Simulation summary

crystal, symmetry, system, theory, result
Ni3Sb (nickel antimonide), Pmmn, -, linear response in PBEsol, electron-phonon coupling constant λ 0.21
MgIn2GeN4, I-42m, -, AFQMC on cohesion (with the RPA's size correction), AFQMC cohesive energy 4.16 eV atom⁻¹; fraction of the cohesive energy due to electron correlation 51.6 %
NaNi4H8 (sodium nickel hydride), C2/m, -, r²SCAN, mass per unit volume 3.60 g cm⁻³; energy above the convex hull of competing phases 3 meV atom⁻¹; E_coh 3.05 eV atom⁻¹; electronic density of states at the Fermi level N(EF) 0.21 per eV per atom
Ni2P2O7, C2/m, -, r2SCAN+U, shear elastic modulus 69 GPa; modulus of elasticity in tension 178 GPa
Ca5Ir3O12 (calcium iridium oxide), P-62m, -, "r2SCAN, by a search for non-collinear orders", total magnetization from a noncollinear calculation 1.67 μB per formula unit
β-potassium silanide, Pnma, -, HSE, theoretical Eg 3.14 eV
Sr3(AsO4)2 (strontium arsenate), R-3m, -, the RPA on the bulk modulus (on r2SCAN's orbitals), random phase approximation (RPA) bulk modulus B 91 GPa
Sr4CoNbO8 (strontium cobalt niobium oxide), Cmmm, "(010) facet, no spin", r²SCAN, surface energy γ 0.75 J/m2